DFT results

With BLYP, we obtain for hafnium niobium silicide (HfNbSi4) in Amm2 a density of states within about 0.2 eV of the Fermi level of 0.439 states/eV per atom.

With PBE, we obtain for titanium niobium nitride (TiNbN2) in P-6m2 (at 2 GPa) a density of states within about 0.2 eV of the Fermi level of 0.453 states/eV per atom and a mean Fermi velocity of 3.722 10⁵ m/s.

Calculations on zirconium phosphide (ZrP) in Fm-3m (at 5 GPa) with optB88-vdW yield a density of states within about 0.2 eV of the Fermi level of 0.451 states/eV per atom and a mean Fermi velocity of 8.021 10⁵ m/s.

Calculations on TaNb2P3 in Immm with r2SCAN+rVV10 yield a density of states within about 0.2 eV of the Fermi level of 0.638 states/eV per atom.

Calculations on niobium molybdenum selenide (NbMoSe4) in Cm (+0.75% uniaxial strain along [100]) with GFN1-xTB (tight binding) yield a density of states within about 0.2 eV of the Fermi level of 0.707 states/eV per atom, an energy relative to the unstrained cell of 0.175 meV/atom and a uniaxial stress, positive in tension of 0.590 GPa.

With rVV10, we obtain for WP2 in C2/m a density of states within about 0.2 eV of the Fermi level of 0.278 states/eV per atom.

With PBE, we obtain for hafnium titanium niobium nitride (HfTi3NbN5) in R3m (+1% biaxial strain in the (0001) plane) a density of states within about 0.2 eV of the Fermi level of 0.430 states/eV per atom, an energy relative to the unstrained cell of 2.888 meV/atom and a mean in-plane stress, positive in tension of 4.554 GPa.

With PBEsol, we obtain for a nanosheet of VHfSe2Te2 (on the lattice of HfTaSe2Te2) a density of states within about 0.2 eV of the Fermi level of 0.515 states/eV per atom, a spin polarisation near the Fermi level of 67.34 % and a largest spin moment on one atom of 1.327 μB.

Calculations on Sn2GePb in P3m1 (-3% uniaxial strain along [0001]) with rev-vdW-DF2 yield a density of states within about 0.2 eV of the Fermi level of 0.186 states/eV per atom, a mean Fermi velocity of 3.826 10⁵ m/s and a uniaxial stress, positive in tension of -1.796 GPa.

Calculations on Hf2Ge in I4/mcm with PBEsol yield a density of states within about 0.2 eV of the Fermi level of 0.389 states/eV per atom.

Calculations on barium zirconium niobium oxide (Ba2ZrNbO6) in Fm-3m with LAK yield a density of states within about 0.2 eV of the Fermi level of 0.216 states/eV per atom.

With RPBE, we obtain for TiTaO4 in Cmmm a density of states within about 0.2 eV of the Fermi level of 0.520 states/eV per atom, a spin polarisation near the Fermi level of 48.32 % and a largest spin moment on one atom of 0.361 μB.